[AM05] LaAuZn2Ge [I4mm]: DOS within ~0.2 eV of E_F = 0.412 states/eV per atom
[HSE06 hybrid DFT] HfWN [P3m1], (11-20) surface plane, 6.2 Å thick: DOS within ~0.2 eV of E_F = 0.236 states/eV per atom
[HSE06 hybrid DFT] RuPt3, (110) slab, approximately 10 Å thick, {100} in cubic notation, with gold replacing the outermost platinum: DOS within ~0.2 eV of E_F = 0.504 states/eV per atom, spin polarization P close to the Fermi level = -2.92 %, max. atomic spin moment m_s = 2.265 μ_B
[HISS] Y6AlTe2 [P-62m]: DOS within ~0.2 eV of E_F = 0.973 states/eV per atom
[r2SCAN meta-GGA] SrMnSi [P4/nmm], (100) surface plane, 3.9 Å thick: DOS within ~0.2 eV of E_F = 0.642 states/eV per atom, spin polarization P close to the Fermi level = -25.34 %, max. atomic spin moment m_s = 3.170 μ_B
[r2SCAN meta-GGA] Ti4Co5Ag [P4/mmm]: DOS within ~0.2 eV of E_F = 0.786 states/eV per atom
[HSE06 hybrid DFT] LaAgCu, (110) slab, ~8 Å thick, indexed on the ordered crystal's axes: DOS within ~0.2 eV of E_F = 0.567 states/eV per atom
[r²SCAN+rVV10] CoNi3Cu2 [P4mm], (110) surface plane, 5.2 Å thick (remark: doubtful): DOS within ~0.2 eV of E_F = 0.774 states/eV per atom, spin polarization P close to the Fermi level = -72.81 %
[HISS] Mg3Ir2Ag, (110) slab, ~11 Å thick, indexed on the ordered crystal's axes: DOS within ~0.2 eV of E_F = 0.241 states/eV per atom
[HSE12s] Nb2B3 [Cmcm], (001) surface plane, 6.2 Å thick: DOS within ~0.2 eV of E_F = 0.284 states/eV per atom
[DFT (PBEsol)] CaIr2SiGe [P4/nmm], (100) surface plane, 6.2 Å thick: DOS within ~0.2 eV of E_F = 0.499 states/eV per atom
[r²SCAN+D3(BJ)-ATM] LaIrSbO [P4/nmm]: DOS within ~0.2 eV of E_F = 0.305 states/eV per atom
[WC] PdCu8, (100) slab, approximately 12 Å thick, {110} in cubic notation, with silver replacing the outermost copper (remark: doubtful): DOS within ~0.2 eV of E_F = 0.306 states/eV per atom
[r2SCAN meta-GGA] PdFeOTe [P4/nmm], (100) surface plane, 7.7 Å thick: DOS within ~0.2 eV of E_F = 0.420 states/eV per atom, spin polarization P close to the Fermi level = -9.32 %, max. atomic spin moment m_s = 3.560 μ_B
[r²SCAN+SOC] NbWMo2 [Immm], (100) surface plane, 7.9 Å thick: DOS within ~0.2 eV of E_F = 0.898 states/eV per atom
[HSE12] Mg3Y3AuCu2 [P-62m]: DOS within ~0.2 eV of E_F = 0.660 states/eV per atom
[r2SCAN meta-GGA] MgLaIrSi2 [I-4m2]: DOS within ~0.2 eV of E_F = 0.419 states/eV per atom
[DFT (PBEsol)] Ag4Zn2Ga5 [C2/m], (001) surface plane, 6.3 Å thick (remark: doubtful): DOS within ~0.2 eV of E_F = 0.416 states/eV per atom
[r2SCAN meta-GGA] TaFePt2 [I4/mmm], (100) surface plane, 3.8 Å thick: DOS within ~0.2 eV of E_F = 0.872 states/eV per atom, max. atomic spin moment m_s = 3.217 μ_B
[rev-vdW-DF2] HfGeTe [P4/nmm], (100) surface plane, 5.8 Å thick: DOS within ~0.2 eV of E_F = 0.748 states/eV per atom
[DFT-LDA] NbCo [Pnma], (001) surface plane, 5.0 Å thick: DOS within ~0.2 eV of E_F = 0.958 states/eV per atom
[DFT (PBEsol)] CaPtSiGe2 [I4mm], (100) surface plane, 17.4 Å thick: DOS within ~0.2 eV of E_F = 0.320 states/eV per atom
[r2SCAN meta-GGA] VCo2NiSi5 [Imm2], (100) surface, 3.7 Å film: DOS within ~0.2 eV of E_F = 0.444 states/eV per atom
[MGGAC] Ir3Zn [Imm2], (100) surface plane, 6.8 Å thick: DOS within ~0.2 eV of E_F = 1.060 states/eV per atom